Simulation summary

a fit to the RPA's screening (on r²SCAN's bands) run on Ca2Mg2Zn4As2Te3Se2 (R3m) finished: inverse screening length = 1.21 Å⁻¹
a fit to the RPA's screening (on r²SCAN's bands) run on LiSiON (Pca21) finished: inverse screening length = 1.40 Å⁻¹
a fit to the RPA's screening (on r²SCAN's bands) run on SrGa4Se7 (Pmn21) finished: inverse screening length = 1.19 Å⁻¹
a fit to the RPA's screening (on r²SCAN's bands) run on wurtzite ZnTe (P63mc) finished: inverse screening length = 1.18 Å⁻¹
a fit to the RPA's screening (on r²SCAN's bands) run on Li3Ta8Ir8Al3Sn5 (Pmm2) finished: inverse screening length = 1.40 Å⁻¹
a fit to the RPA's screening (on r²SCAN's bands) run on B1 MgO finished: inverse screening length = 1.45 Å⁻¹
a fit to the RPA's screening (on r²SCAN's bands) run on Bi(HSeO3)(SeO3) (Cc) finished: inverse screening length = 1.30 Å⁻¹
a fit to the RPA's screening (on r²SCAN's bands) run on Na3H5Se4O16 (P-1) finished: inverse screening length = 1.35 Å⁻¹